DFT results

## HfS2 (P-3m1) with 1.04% of the S sites occupied by N (3.1×10²⁰ cm⁻³), layered crystal in bulk form, ordered neutral dopants, lattice vectors from the r2SCAN+rVV10-relaxed undoped crystal
r²SCAN on r²SCAN+rVV10 geometries results
remark: not checked against measurements
change in the Fermi level's distance below the VBM on including SOC (rigid bands of the undoped host holding as many holes): 0.001 eV

## InAlP2 (P-4m2) with Si on 3.12% of the Al sites (3.4×10²⁰ cm⁻³), ordered alloy, periodic array of neutral dopants, at the undoped r2SCAN lattice
r²SCAN results
remark: not checked against measurements
Δ(E_F − E_CBM) on switching on spin-orbit coupling for the pristine host in the rigid-band approximation (RBA) at the same n-type carrier density: 0.023 eV